Computed values

crystal, space group, case, theory, position of the defect's donor level below E_CBM [eV], depth of the defect's deepest level from the nearer band edge [eV]
cobalt antimony sulfide, P213, O_i center, "r²SCAN, against HSE06's band edges", 0.73, 0.68